First-principles data

Compound & Space group & Case & Method & Result \\
\hline
Ca$_4$SbBr$_5$ & C2/m & ε_[010] = -1.5%, uniaxial & PBEsol+D3(BJ) & hole mass (harmonic mean over directions) 0.521 m_e \\
Al6PAs5 & R3 & - & DFT (PBEsol) & hole mass (harmonic mean over directions) 0.314 m_e; median energy of the optical transitions 4.276 eV \\
HCl & Pnma & pressurized to 1.5 GPa & SCAN & hole mass (harmonic mean over directions) 1.441 m_e \\
C$_7$H$_8$S & P2$_1$ & pressurized to 2 GPa & rMS-RPBEl & hole mass (harmonic mean over directions) 8.932 m_e \\